Simulation summary

* CuInP₂S₆ (monolayer, structure type CuInP₂S₆), at +4% biaxial strain, in a form with the mobile ion in the middle plane, moved towards the phosphorus, on the polar form's lattice: PBEsol (remark: not checked against measurements) E_rel (reference: polar phase) 282.57 meV per 10-atom cell